{"formula": "α-quartz SiO2", "case": "P on the Si site next to Mg on the Si site, charge 0, spin 1/2, about C1 symmetry, nucleus: O with 1 Si at 1.58 Å and 1 Mg at 1.86 Å, 2.81 Å from the atom with the most spin", "xc": "DD-PBE0 on HSE06 geometries", "remark": "HSE06, which gave the structure, may spread the hole too far", "isotropic ¹⁷O hyperfine coupling a [MHz]": -13.2, "axial ¹⁷O hyperfine coupling b (A∥ = a + 2b) [MHz]": -7.66, "quadrupole coupling eQVzz/h of ¹⁷O [MHz]": 1.65, "net spin on the atom (in its Voronoi cell) [electrons]": 0.042}
{"formula": "monoclinic HfO2", "case": "Y on the Hf site, charge +1, spin 1, about C1 symmetry, nucleus: O with 2 Hf at 2.04 to 2.25 Å and 1 Y at 2.27 Å, 2.81 Å from the atom with the most spin", "xc": "r2SCAN on HSE06 geometries", "remark": "a lower, rearranged state exists; in a test radical the isotropic part was over 25% off the all-electron value", "isotropic ¹⁷O hyperfine coupling a [MHz]": -39.6, "axial ¹⁷O hyperfine coupling b (A∥ = a + 2b) [MHz]": -32.7}
{"formula": "α-Al2O3", "sg": "R-3c", "case": "C on Al's site next to N on O's site, charge +1, spin 1/2, about C1 symmetry, nucleus: O with 4 Al at 1.84 to 2.03 Å, 2.79 Å from the atom with the most spin", "xc": "PBEsol on HSE06 geometries", "remark": "this charge is never the stable one", "isotropic ¹⁷O hyperfine coupling a [MHz]": -2.01, "axial ¹⁷O hyperfine coupling b (A∥ = a + 2b) [MHz]": -4.10, "quadrupole coupling eQVzz/h of ¹⁷O [MHz]": 2.47, "net spin on the atom (in its Voronoi cell) [electrons]": 0.024}